DFT results

N-doped ZnTe (F-43m, 2.8×10²⁰ cm⁻³, 1.56% of Te sites substituted) (neutral dopants in a periodic supercell, lattice constants fixed at the undoped r2SCAN+rVV10 values, without SOC) was studied in TASK on r2SCAN geometries (remark: not checked against measurements; the conduction band edge is ill-defined), where its conduction band edge shift ΔE$_{c}$ on doping (lowest split level) equals -0.425 eV, its spectral weight of the lowest CBM-derived level equals 42 %, its conduction band edge shift ΔE$_{c}$ on doping (second-lowest split level) equals 0.148 eV and its unfolded spectral weight of the second-lowest component of the split conduction band minimum equals 51 %. Within r2SCAN meta-GGA, SiC (polytype 3C, space group F-43m, dopant Be, C-site dopant occupancy 3.12%, concentration 1.5×10²¹ cm⁻³) (periodic doping, neutral charge state, lattice vectors held at pristine r2SCAN values, -42m symmetry at the dopant, SOC off) (remark: not checked against measurements; another form is close in energy, and other methods may prefer it) is found to have a dopant-induced shift of the lowest split conduction-band-edge level in the minority spin channel of 0.080 eV, a spectral weight, lowest split CBM level (minority spin) of 33 %, a doping-induced shift of the second-lowest level of the split conduction band edge (minority spin) of 0.153 eV and a spectral weight of the second-lowest minority-spin level derived from the conduction-band edge of 63 %. Within LAK on r2SCAN geometries, AlN:Se (P63mc, [Se] = 3.0×10²¹ cm⁻³, 6.25% of N sites) (periodic dopants in the neutral charge state, lattice vectors of the r2SCAN-relaxed undoped host, spin-orbit effects omitted) (remark: not checked against measurements; the structure may be peculiar to so small a cell; the conduction band edge is ill-defined) is found to have a dopant-induced shift of the lowest split conduction-band-edge level in the minority spin channel of -0.672 eV, a spectral weight, lowest split CBM level (minority spin) of 43 %, a doping-induced shift of the second-lowest level of the split conduction band edge (minority spin) of 0.569 eV and a spectral weight of the second-lowest minority-spin level derived from the conduction-band edge of 42 %. Within LAK on r2SCAN geometries, Cl-doped InAs (F-43m, 5.6×10²⁰ cm⁻³, 3.12% of As sites substituted) (periodic array of neutral dopants, at the undoped r2SCAN+rVV10 lattice, site symmetry mm2, no spin-orbit coupling) (remark: not checked against measurements; the host is distorted throughout the cell) is found to have a conduction band edge shift ΔE$_{c}$ on doping (lowest split level) of -1.052 eV, a spectral weight of the lowest CBM-derived level of 15 %, a conduction band edge shift ΔE$_{c}$ on doping (second-lowest split level) of 0.218 eV and an unfolded spectral weight of the second-lowest component of the split conduction band minimum of 71 %. Within TASK on r2SCAN+rVV10 geometries, Br-substituted 2H-MoSe$_{2}$ (P63/mmc, 2.08% of Se replaced, N_Br = 6.7×10²⁰ cm⁻³) (layered crystal in bulk form, neutral dopant superlattice, r2SCAN+rVV10 cell parameters of the undoped host, SOC excluded) (remark: not checked against measurements; its carriers are neither clearly free nor bound; the conduction band edge is ill-defined) is found to have a change in energy on doping of the lowest component of the split majority-spin conduction band edge of -0.254 eV, a spectral weight of the lowest CBM-derived majority-spin level of 20 %, an energy shift upon doping of the second-lowest majority-spin level of the split conduction band minimum of -0.068 eV, a second-lowest split CB-edge level spectral weight, majority spin of 21 %, an energy shift with doping of the third-lowest level split from the conduction band edge (majority spin) of -0.026 eV and a share of spectral weight in the third-lowest sublevel of the split CBM, majority spin of 40 %. Within r2SCAN on r2SCAN+rVV10 geometries, Br-substituted 2H-MoTe$_{2}$ (P63/mmc, 2.08% of Te replaced, N_Br = 5.4×10²⁰ cm⁻³) (bulk layered crystal, periodic neutral dopants, undoped r2SCAN+rVV10 lattice, site symmetry m, no SOC) (remark: not checked against measurements; another form is close in energy, and other methods may prefer it) is found to have a change in energy on doping of the lowest component of the split majority-spin conduction band edge of -0.045 eV, a spectral weight of the lowest CBM-derived majority-spin level of 80 %, an energy shift upon doping of the second-lowest majority-spin level of the split conduction band minimum of 0.019 eV and a second-lowest split CB-edge level spectral weight, majority spin of 9 %. Mn-substituted 4H-SiC (P63mc, 2.78% of Si atoms replaced, dopant density 1.3×10²¹ cm⁻³) (dopants: neutral and periodic, site: quasi-cubic, neighbors: 4 C, lattice: undoped r2SCAN, site symmetry: 3m, SOC: off) was studied in LAK on r2SCAN geometries (remark: not checked against measurements; another form is close in energy, and other methods may prefer it; the conduction band edge is ill-defined), where its dopant-induced shift of the lowest split conduction-band-edge level in the minority spin channel equals -0.343 eV, its spectral weight, lowest split CBM level (minority spin) equals 31 %, its doping-induced shift of the second-lowest level of the split conduction band edge (minority spin) equals -0.037 eV, its spectral weight of the second-lowest minority-spin level derived from the conduction-band edge equals 16 %, its doping shift of the third-lowest level of the split conduction-band edge in the minority-spin channel equals 0.019 eV and its minority-spin spectral weight of the third-lowest split conduction-band-edge level equals 16 %. 2H-WS$_{2}$ (P63/mmc) containing 2.3×10²¹ cm⁻³ substitutional Sb_S defects (6.25% of S sites) (layered crystal in bulk form, neutral dopant superlattice, r2SCAN+rVV10 cell parameters of the undoped host, SOC excluded) was studied in r2SCAN on r2SCAN+rVV10 geometries (remark: not checked against measurements; its carriers are neither clearly free nor bound), where its dopant-induced shift of the lowest split conduction-band-edge level in the minority spin channel equals -0.016 eV, its spectral weight, lowest split CBM level (minority spin) equals 55 %, its doping-induced shift of the second-lowest level of the split conduction band edge (minority spin) equals 0.032 eV, its spectral weight of the second-lowest minority-spin level derived from the conduction-band edge equals 19 %, its doping shift of the third-lowest level of the split conduction-band edge in the minority-spin channel equals 0.127 eV and its minority-spin spectral weight of the third-lowest split conduction-band-edge level equals 18 %. Within HSE06 on r2SCAN+rVV10 geometries, N-substituted 2H-MoS$_{2}$ (P63/mmc, 2.08% of S replaced, N_N = 7.7×10²⁰ cm⁻³) (layered crystal in bulk form, neutral dopant superlattice, r2SCAN+rVV10 cell parameters of the undoped host, SOC excluded) (remark: not checked against measurements; its carriers are neither clearly free nor bound) is found to have a conduction band edge shift ΔE$_{c}$ on doping (lowest split level) of -0.036 eV, a spectral weight of the lowest CBM-derived level of 10 %, a conduction band edge shift ΔE$_{c}$ on doping (second-lowest split level) of 0.059 eV, an unfolded spectral weight of the second-lowest component of the split conduction band minimum of 75 %, a doping-induced conduction band edge shift ΔE$_{c}$ for the third split level from the bottom of 0.224 eV and a w$_{3}$ of the split conduction band minimum of 10 %. Ta-doped HfS$_{2}$ (P3̅m1), 4.17% Ta_Hf, 6.2×10²⁰ cm⁻³ (bulk van der Waals crystal, ordered neutral dopants, lattice fixed at undoped-host r2SCAN+rVV10 values, -3m site, without spin-orbit coupling) was studied in r2SCAN on r2SCAN+rVV10 geometries (remark: not checked against measurements; another form is close in energy, and other methods may prefer it; its carriers are neither clearly free nor bound; the conduction band edge is ill-defined), where its change in energy on doping of the lowest component of the split majority-spin conduction band edge equals -0.322 eV, its spectral weight of the lowest CBM-derived majority-spin level equals 17 %, its energy shift upon doping of the second-lowest majority-spin level of the split conduction band minimum equals -0.123 eV, its second-lowest split CB-edge level spectral weight, majority spin equals 50 %, its energy shift with doping of the third-lowest level split from the conduction band edge (majority spin) equals 0.087 eV and its share of spectral weight in the third-lowest sublevel of the split CBM, majority spin equals 25 %. Within LAK on r2SCAN geometries, Bi-doped GaSb (F-43m, 5.5×10²⁰ cm⁻³, 3.12% of Sb sites substituted) (neutral dopants in a periodic supercell, lattice constants fixed at the undoped r2SCAN+rVV10 values, without SOC) (remark: not checked against measurements) is found to have a conduction band edge shift ΔE$_{c}$ on doping (lowest split level) of -0.048 eV, a spectral weight of the lowest CBM-derived level of 87 %, a conduction band edge shift ΔE$_{c}$ on doping (second-lowest split level) of 0.073 eV and an unfolded spectral weight of the second-lowest component of the split conduction band minimum of 12 %. 2H-WSe2 (P63/mmc) with C on 2.08% of the Se sites (6.7×10²⁰ cm⁻³) (bulk layered crystal, periodic array of neutral dopants, at the undoped r2SCAN+rVV10 lattice, no spin-orbit coupling) was studied in LAK on r2SCAN+rVV10 geometries (remark: not checked against measurements), where its conduction band edge shift ΔE$_{c}$ on doping (lowest split level) equals -0.604 eV, its spectral weight of the lowest CBM-derived level equals 7 %, its conduction band edge shift ΔE$_{c}$ on doping (second-lowest split level) equals 0.036 eV, its unfolded spectral weight of the second-lowest component of the split conduction band minimum equals 67 %, its doping-induced conduction band edge shift ΔE$_{c}$ for the third split level from the bottom equals 0.124 eV and its w$_{3}$ of the split conduction band minimum equals 13 %. C-substituted GaAlAs$_{2}$ (P-4m2, 12.5% of the Ga sublattice, dopant concentration 1.4×10²¹ cm⁻³) (neutral dopants arranged periodically in an ordered alloy, fixed undoped r2SCAN cell, without spin-orbit interaction) was studied in LAK on r2SCAN geometries (remark: not checked against measurements; its carriers are neither clearly free nor bound; the conduction band edge is ill-defined), where its change in energy on doping of the lowest component of the split majority-spin conduction band edge equals -1.166 eV, its spectral weight of the lowest CBM-derived majority-spin level equals 27 %, its energy shift upon doping of the second-lowest majority-spin level of the split conduction band minimum equals -0.118 eV, its second-lowest split CB-edge level spectral weight, majority spin equals 45 %, its energy shift with doping of the third-lowest level split from the conduction band edge (majority spin) equals 0.604 eV and its share of spectral weight in the third-lowest sublevel of the split CBM, majority spin equals 15 %. Within HSE06 on r2SCAN geometries, GaAlAs$_{2}$:C (P-4m2, [C] = 6.8×10²⁰ cm⁻³, 3.12% of As sites) (neutral dopants arranged periodically in an ordered alloy, fixed undoped r2SCAN cell, without spin-orbit interaction) (remark: not checked against measurements) is found to have a conduction band edge shift ΔE$_{c}$ on doping (lowest split level) of -0.138 eV, a spectral weight of the lowest CBM-derived level of 24 %, a conduction band edge shift ΔE$_{c}$ on doping (second-lowest split level) of 0.064 eV and an unfolded spectral weight of the second-lowest component of the split conduction band minimum of 74 %. Within LAK on r2SCAN geometries, SiC (polytype 3C, space group F-43m, dopant Tl, C-site dopant occupancy 6.25%, concentration 3.0×10²¹ cm⁻³) (periodic dopants in the neutral charge state, lattice vectors of the r2SCAN-relaxed undoped host, spin-orbit effects omitted) (remark: not checked against measurements; its carriers are neither clearly free nor bound; the conduction band edge is ill-defined) is found to have a dopant-induced shift of the lowest split conduction-band-edge level in the minority spin channel of -1.096 eV, a spectral weight, lowest split CBM level (minority spin) of 28 %, a doping-induced shift of the second-lowest level of the split conduction band edge (minority spin) of 0.421 eV and a spectral weight of the second-lowest minority-spin level derived from the conduction-band edge of 61 %. Within r2SCAN meta-GGA, V-doped SiGe (F-43m, 6.25% of Si sites substituted, 1.5×10²¹ cm⁻³) (neutral dopants arranged periodically in an ordered alloy, fixed undoped r2SCAN cell, without spin-orbit interaction) (remark: not checked against measurements) is found to have a change in energy on doping of the lowest component of the split majority-spin conduction band edge of 0.073 eV, a spectral weight of the lowest CBM-derived majority-spin level of 62 %, an energy shift upon doping of the second-lowest majority-spin level of the split conduction band minimum of 0.567 eV and a second-lowest split CB-edge level spectral weight, majority spin of 24 %. Within TASK on r2SCAN geometries, SiC (polytype 3C, space group F-43m, dopant Cd, C-site dopant occupancy 3.12%, concentration 1.5×10²¹ cm⁻³) (periodic dopants in the neutral charge state, lattice vectors of the r2SCAN-relaxed undoped host, spin-orbit effects omitted) (remark: not checked against measurements; its carriers are neither clearly free nor bound; the conduction band edge is ill-defined) is found to have a dopant-induced shift of the lowest split conduction-band-edge level in the minority spin channel of -0.218 eV, a spectral weight, lowest split CBM level (minority spin) of 27 %, a doping-induced shift of the second-lowest level of the split conduction band edge (minority spin) of 0.263 eV and a spectral weight of the second-lowest minority-spin level derived from the conduction-band edge of 63 %. Within LAK on r2SCAN geometries, InGaZnO$_{4}$:Sb (R3m, 25% substitution on the Ga site, [Sb] = 3.1×10²¹ cm⁻³) (layered Ga/Zn ordering, periodically repeated neutral impurities of C$_{s}$ symmetry, r2SCAN lattice of the pure host crystal, spin-orbit coupling not included) (remark: not checked against measurements) is found to have a conduction band edge shift ΔE$_{c}$ on doping (lowest split level) of -2.337 eV, a spectral weight of the lowest CBM-derived level of 10 %, a conduction band edge shift ΔE$_{c}$ on doping (second-lowest split level) of 0.908 eV and an unfolded spectral weight of the second-lowest component of the split conduction band minimum of 65 %. Within TASK on r2SCAN geometries, Ti-substituted 4H-SiC (P63mc, 2.78% of C atoms replaced, dopant density 1.3×10²¹ cm⁻³) (ordered neutral k-site dopants, 4 Si neighbors, undoped-host lattice (r2SCAN), site sym. m, w/o SOC) (remark: not checked against measurements; the conduction band edge is ill-defined) is found to have a conduction band edge shift ΔE$_{c}$ on doping (lowest split level) of -1.074 eV, a spectral weight of the lowest CBM-derived level of 11 %, a conduction band edge shift ΔE$_{c}$ on doping (second-lowest split level) of -0.060 eV, an unfolded spectral weight of the second-lowest component of the split conduction band minimum of 41 %, a doping-induced conduction band edge shift ΔE$_{c}$ for the third split level from the bottom of 0.568 eV and a w$_{3}$ of the split conduction band minimum of 27 %. Os-substituted 2H-MoS$_{2}$ (P63/mmc, 4.17% of Mo replaced, N_Os = 7.7×10²⁰ cm⁻³) (3D bulk layered phase, charge-neutral ordered dopants, undoped r2SCAN+rVV10 cell, mm2 dopant site, no spin-orbit) was studied in HSE06 on r2SCAN+rVV10 geometries (remark: not checked against measurements), where its conduction band edge shift ΔE$_{c}$ on doping (lowest split level) equals -0.184 eV, its spectral weight of the lowest CBM-derived level equals 22 %, its conduction band edge shift ΔE$_{c}$ on doping (second-lowest split level) equals -0.008 eV, its unfolded spectral weight of the second-lowest component of the split conduction band minimum equals 62 %, its doping-induced conduction band edge shift ΔE$_{c}$ for the third split level from the bottom equals 0.276 eV and its w$_{3}$ of the split conduction band minimum equals 8 %. Within HSE06 on r2SCAN+rVV10 geometries, 2H-MoS$_{2}$ (P63/mmc) containing 2.3×10²¹ cm⁻³ substitutional I_S defects (6.25% of S sites) (layered crystal in bulk form, neutral dopant superlattice, r2SCAN+rVV10 cell parameters of the undoped host, SOC excluded) (remark: not checked against measurements; the conduction band edge is ill-defined) is found to have a conduction band edge shift ΔE$_{c}$ on doping (lowest split level) of -0.658 eV, a spectral weight of the lowest CBM-derived level of 24 %, a conduction band edge shift ΔE$_{c}$ on doping (second-lowest split level) of -0.174 eV and an unfolded spectral weight of the second-lowest component of the split conduction band minimum of 53 %. CdTe (F-43m) with N on 6.25% of the Te sites (9.0×10²⁰ cm⁻³) (periodic array of neutral dopants, at the undoped r2SCAN+rVV10 lattice, no spin-orbit coupling) was studied in r2SCAN meta-GGA (remark: not checked against measurements), where its conduction band edge shift ΔE$_{c}$ on doping (lowest split level) equals -0.358 eV, its spectral weight of the lowest CBM-derived level equals 85 %, its conduction band edge shift ΔE$_{c}$ on doping (second-lowest split level) equals 1.594 eV and its unfolded spectral weight of the second-lowest component of the split conduction band minimum equals 11 %. Si3Ge (P-4m2) with Bi on 3.12% of the Ge sites (3.8×10²⁰ cm⁻³) (ordered alloy, periodic array of neutral dopants, at the undoped r2SCAN lattice, no spin-orbit coupling) was studied in TASK on r2SCAN geometries (remark: not checked against measurements), where its conduction band edge shift ΔE$_{c}$ on doping (lowest split level) equals -0.164 eV, its spectral weight of the lowest CBM-derived level equals 88 %, its conduction band edge shift ΔE$_{c}$ on doping (second-lowest split level) equals 0.307 eV and its unfolded spectral weight of the second-lowest component of the split conduction band minimum equals 8 %. 2H-MoTe2 (P63/mmc) with Re on 3.12% of the Mo sites (4.1×10²⁰ cm⁻³) (bulk layered crystal, periodic array of neutral dopants, at the undoped r2SCAN+rVV10 lattice, site symmetry mm2, no spin-orbit coupling) was studied in TASK on r2SCAN+rVV10 geometries (remark: not checked against measurements; another form is close in energy, and other methods may prefer it), where its change in energy on doping of the lowest component of the split majority-spin conduction band edge equals -0.033 eV, its spectral weight of the lowest CBM-derived majority-spin level equals 77 %, its energy shift upon doping of the second-lowest majority-spin level of the split conduction band minimum equals 0.048 eV and its second-lowest split CB-edge level spectral weight, majority spin equals 11 %.